r²SCAN gives Au$_{4}$SiP$_{8}$ [I4$_{1}$/a, tetragonal] a shear modulus of 45.3 GPa, an elastic modulus of 114 GPa, a transverse contraction ratio of 0.26, a D$_{calc}$ of 7.16 g/cc, a modulus of hydrostatic compression of 74.6 GPa and a universal anisotropic index of 0.70. r²SCAN gives Bi$_{2}$GeO$_{5}$ [Cmc2$_{1}$, orthorhombic] a calculated dE_g^dir/d ln V of -2.40 eV and a modulus of hydrostatic compression of 66.0 GPa.